Computed values

- Ca4RhAu3 (R-3m), neutral Rh-on-Au antisite (14-fold site), 32-atom cell, from the pure elements: PET-MAD-S 1.6 (machine-learned potential) E<sub>f</sub> 1.0 eV
- Mg3Ga13 (Amm2), neutral Ga vacancy (site 1 of 7), 32-atom cell, Mg-rich: GGA-PBEsol (remark: doubtful) E<sub>f</sub> 0.2 eV
- hafnium tin oxide (HfSn<sub>3</sub>O<sub>8</sub>) (P2, #3), neutral V<sub>O</sub> (site 1 of 4), pure-element reservoirs, 24-atom supercell: HSE (remark: doubtful: it includes the strain energy of another functional's geometry) E<sub>f</sub> 4.4 eV
- InGa2Al5N8 (Pmm2), neutral Al vacancy (site 3 of 4), 32-atom cell, from the pure elements: HSE (remark: doubtful: it includes the strain energy of another functional's geometry) E<sub>f</sub> 8.3 eV
- Pd<sub>8</sub>In<sub>2</sub>Bi intermetallic (P4/mmm, #123), neutral In<sub>i</sub>, pure-element reservoirs, 33-atom supercell: r2SCAN+SOC (remark: doubtful: it includes the strain energy of another functional's geometry) E<sub>f</sub> 0.2 eV
- Ti<sub>3</sub>Mo<sub>3</sub>Ge<sub>2</sub>Si (P31m, #157), neutral V<sub>Ge</sub>, pure-element reservoirs, 27-atom supercell: OFR2 (remark: doubtful: it includes the strain energy of another functional's geometry) E<sub>f</sub> 3.1 eV
- sodium lanthanum titanium oxide (NaLaTi<sub>2</sub>O<sub>6</sub>) (Pmn2<sub>1</sub>, #31), neutral Li<sub>i</sub>, pure-element reservoirs, 40-atom supercell: MACE-MPA-0 (machine-learned potential) E<sub>f</sub> -0.2 eV
- strontium lanthanum hafnium oxide (SrLa<sub>2</sub>HfO<sub>6</sub>) (R3, #146), neutral V<sub>La</sub> (site 1 of 2), pure-element reservoirs, 40-atom supercell: r2SCAN+rVV10 E<sub>f</sub> 12.6 eV
- LaScNi<sub>2</sub>Sn<sub>2</sub> intermetallic (C2/m, #12), neutral C<sub>i</sub>, pure-element reservoirs, 24-atom supercell: rMS-RPBEl (remark: doubtful: it includes the strain energy of another functional's geometry) E<sub>f</sub> 1.7 eV
- SrZnC<sub>2</sub>N<sub>4</sub> (P2<sub>1</sub>/m, #11), neutral C<sub>Zn</sub>, pure-element reservoirs, 32-atom supercell: LDA (remark: doubtful: it includes the strain energy of another functional's geometry) E<sub>f</sub> 2.5 eV
- Hf<sub>8</sub>C<sub>4</sub>N<sub>3</sub> (C2/m, #12), neutral N<sub>C</sub> (site 2 of 3), pure-element reservoirs, 30-atom supercell: HSE (remark: doubtful: it includes the strain energy of another functional's geometry) E<sub>f</sub> -1.5 eV
- Ta2Mn3Ge (R-3m), neutral Ge vacancy, 24-atom cell, from the pure elements: PET-OMat-S (machine-learned potential) E<sub>f</sub> 3.0 eV
- yttrium scandium indium nitride (Y<sub>2</sub>Sc<sub>4</sub>InN<sub>7</sub>) (C2/m, #12), neutral Y<sub>Sc</sub> (site 2 of 2), pure-element reservoirs, 42-atom supercell: GGA-PBEsol E<sub>f</sub> 0.5 eV
- Sr<sub>2</sub>Pd<sub>4</sub>Ge<sub>3</sub>Si (P-4m2, #115), neutral Ge<sub>Pd</sub> (site 2 of 3), pure-element reservoirs, 30-atom supercell: HSE (remark: doubtful: it includes the strain energy of another functional's geometry) E<sub>f</sub> 0.8 eV
- calcium chromium boride (CaCr<sub>2</sub>B<sub>6</sub>) (Immm, #71), neutral Ca<sub>Cr</sub>, pure-element reservoirs, 27-atom supercell: LDA (remark: doubtful: it includes the strain energy of another functional's geometry) E<sub>f</sub> 4.7 eV
- Y<sub>3</sub>PtAuAgIn<sub>3</sub> (P3, #143), neutral In<sub>i</sub>, pure-element reservoirs, 27-atom supercell: optPBE-vdW (remark: doubtful: it includes the strain energy of another functional's geometry) E<sub>f</sub> 2.8 eV
- Zr<sub>4</sub>Co<sub>7</sub>Ge<sub>3</sub>Si<sub>3</sub> (R3m, #160), neutral Si<sub>Co</sub> (6-fold site), pure-element reservoirs, 34-atom supercell: PET-OMat-S (machine-learned potential) E<sub>f</sub> 2.0 eV
- barium strontium hafnium oxide (Ba<sub>2</sub>SrHf<sub>2</sub>O<sub>7</sub>) (I4/mmm, #139), neutral Sr<sub>Hf</sub>, pure-element reservoirs, 24-atom supercell: HSE (remark: doubtful: it includes the strain energy of another functional's geometry) E<sub>f</sub> 11.0 eV
- zirconium lead telluride (Zr<sub>5</sub>Pb<sub>3</sub>Te) (P6<sub>3</sub>/mcm, #193), neutral V<sub>Pb</sub>, pure-element reservoirs, 36-atom supercell: GGA-PBEsol E<sub>f</sub> 3.5 eV
- Nb6WAl (Pm-3), neutral Al-on-W antisite, 32-atom cell, from the pure elements: r²SCAN E<sub>f</sub> -1.1 eV
- PbSnSSe (P21/m), neutral Pb interstitial, 32-atom cell, from the pure elements: LDA (remark: doubtful: it includes the strain energy of another functional's geometry) E<sub>f</sub> 1.3 eV
- Ba<sub>4</sub>Ag<sub>3</sub>Ga intermetallic (Pmm2, #25), neutral V<sub>Ba</sub> (next to 6 Ag and 1 Ga), pure-element reservoirs, 32-atom supercell: HSE (remark: doubtful: it includes the strain energy of another functional's geometry) E<sub>f</sub> 1.5 eV
- strontium tantalum oxide (Sr<sub>2</sub>TaO<sub>4</sub>) (I4/mmm, #139), neutral V<sub>O</sub> (next to 2 Ta), pure-element reservoirs, 35-atom supercell: HSE (remark: doubtful: it includes the strain energy of another functional's geometry) E<sub>f</sub> 4.6 eV
- In<sub>4</sub>Al<sub>3</sub>As<sub>4</sub>Sb<sub>3</sub> (R3m, #160), neutral V<sub>As</sub> (site 1 of 4), pure-element reservoirs, 42-atom supercell: r²SCAN (remark: doubtful) E<sub>f</sub> 2.5 eV